Simulation summary

Compound, Symmetry, Theory, Result
YMg2Cu4, I4/mmm, r2SCAN, reflectance (450 nm) 58 %; reflectance (550 nm) 56 %; reflectance (633 nm) 71 %; reflectance (650 nm) 73 %
Rh4Ir5, I4/mmm, r2SCAN, permittivity at 633 nm (ε1) -30; permittivity at 633 nm (ε2) 40